Calculated properties

crystal & symmetry & case & theory & result \\
\hline
Ca3Ga4Ge2 & C2/m & (201) surface, ending in half a plane of Ca over Ga & r2SCAN & mean tensile surface stress (τ_11 + τ_22)/2 0.0 N/m \\
Co2Ge4Y3 (100) & C2/m & top layer half a plane of Y, then Ge & r2SCAN & surface formation energy 1.30 J/m² \\